{"compound": "InAs (F-43m) with Sn replacing 1.56% of the In atoms (2.8×10²⁰ cm⁻³)", "system": "non-SOC calculation, ordered array of charge-neutral dopants, undoped r2SCAN+rVV10 cell parameters", "method": "r2SCAN", "remark": "not checked against measurements", "Fermi-surface band velocity as a fraction of the undoped band's, corrected for folding by the dopant superlattice": 0.95, "unfolded spectral weight at the Fermi level [%]": 89, "Sn character of the band at the Fermi surface [%]": 6.7, "replaced-atom character of the undoped band at the Fermi surface [%]": 1.0}
{"compound": "heavily Ge-doped GaN (P6₃mc) at a doping level of 9.2×10²⁰ cm⁻³ (2.08% of N replaced)", "system": "periodic dopants in charge state q = 0, undoped lattice parameters from r2SCAN, w/o SOC", "method": "LAK on r2SCAN geometries", "remark": "not checked against measurements", "band velocity relative to the undoped band's (corrected for the array's band folding, valence band, at the level that one hole per dopant would reach)": 0.92, "retained spectral weight of the unfolded valence band at the energy corresponding to one hole per dopant [%]": 75, "share of the band on Ge (valence band, at the level that one hole per dopant would reach) [%]": 0.7, "share of the band on the replaced atom before doping (valence band, at the level that one hole per dopant would reach) [%]": 1.6}
{"compound": "F-substituted β-Ga2O3 (C2/m, F on O sites, F/(F+O) = 5.56 at.%, 3.2×10²¹ cm⁻³)", "system": "neutral dopants periodically arranged on C_s sites adjoining 3 Ga (including 1 tetrahedral), undoped lattice constants from r2SCAN, SOC omitted", "method": "LAK on r2SCAN geometries", "remark": "not checked against measurements; another form is close in energy, and other methods may prefer it", "Fermi-surface band velocity as a fraction of the undoped band's, corrected for folding by the dopant superlattice": 0.99, "unfolded spectral weight at the Fermi level [%]": 94, "F character of the band at the Fermi surface [%]": 3.2, "replaced-atom character of the undoped band at the Fermi surface [%]": 3.2}
{"compound": "3C-SiC (F-43m) with N on 3.7% of the C sites (1.8×10²¹ cm⁻³)", "system": "periodic array of neutral dopants, at the undoped r2SCAN lattice, no spin-orbit coupling", "method": "TASK on r2SCAN geometries", "remark": "not checked against measurements", "Fermi-surface band velocity as a fraction of the undoped band's, corrected for folding by the dopant superlattice": 0.99, "unfolded spectral weight at the Fermi level [%]": 96, "N character of the band at the Fermi surface [%]": 2.6, "replaced-atom character of the undoped band at the Fermi surface [%]": 1.1}
{"compound": "GaAs (F-43m) with Ge replacing 1.56% of the As atoms (3.4×10²⁰ cm⁻³)", "system": "periodic dopants in charge state q = 0, undoped lattice parameters from r2SCAN, w/o SOC", "method": "r2SCAN", "remark": "not checked against measurements", "Fermi-surface band velocity as a fraction of the undoped band's, corrected for folding by the dopant superlattice": 0.97, "unfolded spectral weight at the Fermi level [%]": 88, "Ge character of the band at the Fermi surface [%]": 5.1, "replaced-atom character of the undoped band at the Fermi surface [%]": 1.1}
{"compound": "2H-MoSe2:Nb (P63/mmc, 12.5% Mo-site substitution, [Nb] = 2.0×10²¹ cm⁻³)", "system": "bulk layered material, ordered neutral dopants, lattice constants fixed at pristine r2SCAN+rVV10 values, SOC neglected", "method": "TASK on r2SCAN+rVV10 geometries", "remark": "not checked against measurements", "Fermi-surface band velocity as a fraction of the undoped band's, corrected for folding by the dopant superlattice": 0.97, "unfolded spectral weight at the Fermi level [%]": 88, "Nb character of the band at the Fermi surface [%]": 7.2, "replaced-atom character of the undoped band at the Fermi surface [%]": 9.5}
{"compound": "3C-SiC (F-43m) with B on 6.25% of the Si sites (3.0×10²¹ cm⁻³)", "system": "periodic array of neutral dopants, at the undoped r2SCAN lattice, no spin-orbit coupling", "method": "r2SCAN", "remark": "not checked against measurements", "Fermi-surface band velocity as a fraction of the undoped band's, corrected for folding by the dopant superlattice": 1.02, "unfolded spectral weight at the Fermi level [%]": 91, "B character of the band at the Fermi surface [%]": 3.2, "replaced-atom character of the undoped band at the Fermi surface [%]": 1.7}
{"compound": "4H-SiC (space group P6₃mc) in which Ge replaces 2.08% of the C atoms (1.0×10²¹ cm⁻³)", "system": "periodic supercell, dopant charge state q = 0, k site next to 4 Si, undoped r2SCAN cell parameters, site point group 3m, SOC not included", "method": "HSE06 on r2SCAN geometries", "remark": "not checked against measurements; another form is close in energy, and other methods may prefer it", "doped-to-undoped conduction band velocity ratio at the filling level for one electron per dopant, corrected for supercell band folding": 0.98, "conduction-band unfolding weight at the nominal Fermi energy for one electron per impurity [%]": 95, "Ge character of the conduction band at the Fermi level corresponding to one electron per dopant [%]": 1.7, "projection of the pristine host conduction band onto the atom the dopant replaces, at the Fermi energy assuming one electron per dopant [%]": 0.9}